Simulation summary

DFT-PBEsol gives Li2MgGeSe4 in I-4 a formation energy of -0.88 eV/atom.
optB88-vdW gives LiMg2NTe in P4/mmm a formation energy of -1.00 eV/atom.
PET-OMAD-S (machine-learned potential) gives Sc2AlN3 in P21/m a formation energy of -1.79 eV/atom.
PET-MAD-S 1.6 (machine-learned potential) predicts that monoclinic ZnC4H4Se4 in C2 has a formation energy of 0.06 eV/atom.